When the F-Ga pair (F_i–Ga_Si) in Si (elemental silicon) (ground-state configuration in each charge state) is calculated with r2SCAN, the relaxation volume ΔV_rel of the 0 charge state is 16.3 Å^3, the biaxial strain coefficient of the defect formation energy ((001) plane, tensile positive), lowest value over all orientations, charge state 0 is -129 meV/%, the max. slope of formation energy vs. (001) biaxial tensile strain across orientational variants of the defect, charge 0 is -121 meV/%, the strain sensitivity of the defect formation energy under [110] uniaxial tensile stress, signed minimum over orientations (q = 0) is -103 meV/% and the maximum ∂E_form/∂ε over orientations, uniaxial tension along [110] with lateral relaxation, charge state 0 is -18 meV/%.
When the reaction Ti(N(CH3)2)(Cp)* → Ti(N(CH3)2)* + (Cp)* on N/Ti-terminated TiN(100) is calculated with r2SCAN+rVV10//rev-vdW-DF2 (remark: the same calculation in rev-vdW-DF2 missed its lab check), the Ea from the adsorbed reactant is 2.59 eV.
When As on N's site in wurtzite GaN (P63mc) (neutral, averaged over directions) is calculated with HSE06 (partly with r2SCAN force constants) + T-matrix and Boltzmann transport (remark: the same calculation in r2SCAN missed its lab check), the n_defect for a 10% reduction in κL at 300 K is 7.2e+18 cm⁻³ and the n_defect for a 50% reduction in κL at 300 K is 1.2e+20 cm⁻³.
When the gas-phase dissociative electron attachment e⁻ + HfCl3(OEt) → HfCl3⁻ + OEt is calculated with r2SCAN-D4//ωB97X-D3(BJ) (remark: not checked against measurements; a structure keeps a stray imaginary mode), the thermodynamic threshold (T = 0 K) is 4.08 eV.
When an In atom (bonded to 6 O at 2.14 to 2.39 Å) in amorphous In-Zn oxide (In:Zn = 2:1) (defect-free, quenched sample 2) is calculated with r2SCAN with semicore states (remark: such values missed their lab check, which had only other elements; a learned potential made the glass), the quadrupole coupling constant C_Q of ¹¹⁵In is 234 MHz.
When the reaction Ru(C2H5)Cp(CO)* → RuCp(CO)* + C2H5* on Ru(0001) is calculated with rev-vdW-DF2 (remark: this method puts whole depositions too far uphill), the reaction energy at infinite separation of the adsorbed species is -0.63 eV.
When an O atom (neighbours Ga at 1.85 Å (which has 4 O), Zn at 1.96 Å (4 O), Zn at 2.06 Å (4 O), In at 2.27 Å (6 O); 2.86 Å from the defect) at an O vacancy (charge +2; the missing O was bonded to 1 In, 1 Ga and 2 Zn; nearest metals Zn at 2.4 Å, In at 2.4 Å, Zn at 2.6 Å, Ga at 2.8 Å and Ga at 3.6 Å) in amorphous In-Ga-Zn-O (In:Ga:Zn = 1:1:2) is calculated with HSE06 on r2SCAN geometries (remark: such values missed their lab check; a learned potential made the glass; includes a lasting rearrangement of the glass), the ¹⁷O C_Q is -2.31 MHz and the electric field gradient asymmetry parameter is 0.67.
When a full inhibitor layer of pinacolborane (bound by HBpin + H* → BC6H12O2* + H2) on amorphous SiO2 with 4.1 OH per nm² (1.45 nm² cell, 2.8 molecules per nm²) is calculated with HSE06-D3(BJ)//r2SCAN+rVV10 (remark: r2SCAN+rVV10 missed its lab check on layers' densities and losses; one patch of a glass that a learned potential made; sensitive to the site; the slab has a lower form; this layer may not form), the mean ΔEr per molecule is -1.28 eV and the re-adsorption reaction energy of the least strongly bound molecule is -0.90 eV.
When an O atom (bonded to 1 In, 1 Ga and 2 Zn at 1.89 to 2.23 Å) in amorphous InGaZnO4 quenched at 3 K/ps (defect-free quenched configuration #1) is calculated with r2SCAN (remark: such values missed their lab check; a learned potential made the glass), the ¹⁷O C_Q is -2.01 MHz and the electric field gradient asymmetry parameter is 0.44.
When a single Mo adatom on the Cu(100) surface whose outermost layer is one-quarter Pd is calculated with transition-state theory on RPBE with r2SCAN+rVV10's prefactor (remark: not checked against measurements; the added element's arrangement is assumed), the per-path rate constant for hopping in the lowest-barrier direction at 25 °C is 39000 s⁻¹, the per-path rate constant for hopping in the lowest-barrier direction at 100 °C is 1.5e+06 s⁻¹, the per-path rate constant for hopping in the lowest-barrier direction at 250 °C is 9.4e+07 s⁻¹ and the per-path rate constant for hopping in the lowest-barrier direction at 400 °C is 9.4e+08 s⁻¹.
When Mn on Si's site in 4H-SiC (P63mc) (4H polytype, quasi-cubic (k) Si site, charge +1, 2 unpaired electrons, no free-carrier scattering, 1e20 defects/cm³, averaged over directions) is calculated with HSE06 (partly with r2SCAN force constants) + T-matrix and Boltzmann transport (remark: the same calculation in r2SCAN missed its lab check on dopants that give free carriers; the defect's scattering is probably a little low; leaves out scattering by the defect's spin or reorientation; from a small supercell, whose images affect the defect strongly), the lattice thermal conductivity κL at 300 K including only the force-constant perturbation of the defect is 328 W m-1 K-1.
We ran scalar-relativistic Hartree-Fock on a pair of neutral Sr and Ag atoms in vacuum (head-on approach along the lowest potential curve found, at the stated c.m. energy) (remark: not checked against measurements) and found that its closest-approach distance at 1 eV is 2.420 Å, its closest-approach distance at 3 eV is 2.138 Å, its closest-approach distance at 10 eV is 1.776 Å, its closest-approach distance at 30 eV is 1.468 Å, its closest-approach distance at 100 eV is 1.163 Å and its closest-approach distance at 300 eV is 0.920 Å.
We ran r2SCAN on an O atom (bonded to 1 In and 2 Ga; 3.53 Å from the defect) at interstitial H (charge +1; as a hydroxyl; nearest metals Ga at 2.4 Å, Zn at 2.7 Å, In at 2.7 Å, Ga at 2.8 Å and In at 3.0 Å) in amorphous In-Ga-Zn-O (In:Ga:Zn = 1:2:1) (remark: such values missed their lab check; a learned potential made the glass) and found that its ¹⁷O C_Q is 5.65 MHz and its electric field gradient asymmetry parameter is 0.39.
We ran r2SCAN+rVV10 on a slab model of the orthorhombic Pca21 Hf0.5Zr0.5O2 (101) surface (free-standing, 8 cation layers) (P ∥ c, alternating Hf/Zr planes, 1×2 cell, 1 adsorbed F⁻ (+ face) and 1 O → F (− face) per 74 Å²) (remark: not checked against measurements) and found that its cation interlayer distance d_7,8, counted from the positive polar face is 1.629 Å.
We ran HSE06 on interstitial H2 in amorphous Ga-Zn-O (Ga:Zn = 2:1) (remark: a learned potential made the glass; not checked against measurements) and found that its SD of the minimum one-step H2 hopping barrier across sites bordering voids (charge state 0) is 0.46 eV and its standard deviation across sites next to voids of the minimum single-hop activation energy for H2 → M–H + OH (q = 0) is 0.22 eV.
We ran r2SCAN+rVV10 with PBEsol's Born charges and ε∞ on perovskite CaTiO3 ((001) film at +1% biaxial strain, space group P1, pseudocubic axes a ≤ b, single domain at 0 K and fixed strain) (remark: this method missed its lab check; functionals disagree on how polar it is; the cell is polar, so this may be a frozen ferroelectric's response; r2SCAN+rVV10 overestimates undoped CaTiO3's permittivity) and found that its smallest principal static dielectric constant εs,min is 150, its intermediate principal static relative permittivity is 160 and its largest principal static dielectric constant is 379.